RbGaF4 (P4/mmm); DFT-HSE06; calculated minimum vertical band gap 8.181 eV